| Compound | Symmetry | System | Functional | Remark | Result |
|---|---|---|---|---|---|
| In<sub>2</sub>AuPd | P4/mmm | under 10 GPa | DFT-PBEsol | - | electronic density of states near the Fermi level (within about 0.2 eV) 0.237 states/eV per atom; mean carrier speed at the Fermi energy 11.49 10⁵ m/s |
| WC-type ZrSe | - | - | r2SCAN+rVV10 | - | electronic density of states near the Fermi level (within about 0.2 eV) 0.087 states/eV per atom |
| ordered BaMg<sub>0.5</sub>Cd<sub>1.5</sub>Ge<sub>2</sub> | C222 | -1% (001) biaxial strain | DFT-r2SCAN | doubtful | electronic density of states near the Fermi level (within about 0.2 eV) 0.248 states/eV per atom |
| TiCuIn | P63mc | on the lattice of HfCuIn | DFT-PBEsol | - | electronic density of states near the Fermi level (within about 0.2 eV) 0.485 states/eV per atom |